First-principles data

When an In atom occupying a Pb lattice site (In_Pb) in a sheet of PbZnSeTe (site fraction 1/9) is calculated with DFT-r2SCAN (remark: doubtful), the electron affinity is 5.27 eV.

When a (100) slab of Sr2Cu2ZnO2Se2 (space group #139) (slab thickness = 6.0 Å) is calculated with DFT (LDA), the electron affinity is 3.25 eV.

We ran DFT-r2SCAN on a (010) slab of Hg3STe2 (space group #36) (slab thickness = 7.7 Å) and found that its electron affinity is 4.34 eV.

We ran optB88-vdW on the (10-11) surface of Na2Li2PbSb2 (space group R-3m) (8.4 Å film) and found that its electron affinity is 3.54 eV.

When an atomically thin sheet of Al2Si2P3Br3 (space group #157) (4L) is calculated with sX-LDA (remark: doubtful), the electron affinity is 4.22 eV.

When a (11-20) slab of Ca4N2ClI (space group #166) (slab thickness = 7.4 Å) is calculated with SOGGA, the electron affinity is 1.96 eV.

We ran DFT-PBEsol on a (111) slab of vacancy-ordered double perovskite Cs2TeBr6 (slab thickness = 18.8 Å) and found that its electron affinity is 3.94 eV.

When a (100) slab of Al6PAs5 (space group #5) (slab thickness = 6.0 Å) is calculated with TASK, the electron affinity is 4.72 eV.